formula, symmetry, case, theory, result
WMn3N4, "Pmn21, No. 31", compare: mixture, LDA against the same mixture relaxed again, ΔE_LDA vs. competing-phase mixture -21 meV/atom
Ca7Mg2Sb2Te6, P-3m1, (01-15) surface, r2SCAN+rVV10, γ_surf 0.48 J/m2